Formula; Space group; Case; Functional; Surface energy [J/m2]
PtSeTe (11-20) surface; P3m1, no. 156; film thickness 3.9 Å; GGA-PBEsol; 0.73
monoclinic P2W (100) surface; -; film thickness 14.8 Å; PET-MAD-S 1.6 (machine-learned potential); 1.58